- PbSn5N8 (F-43m): HSE net magnetization 0.00 μ_B/atom
- OsCu₂Be₃ (P3̄m1): r²SCAN net magnetization 0.00 μ_B/atom
- Ba2SrSi (I-4): r²SCAN net magnetization 0.37 μ_B/atom
- LiMoN₂H (P3m1): vdW-DF3-opt2 net magnetization 0.00 μ_B/atom